First-principles data

## Al2GaS3 (C2/m)
r²SCAN results
remark: doubtful: it includes the strain energy of another functional's geometry
ΔE_mix vs. C2/m GaS and C2/m AlS: -10.73 meV atom⁻¹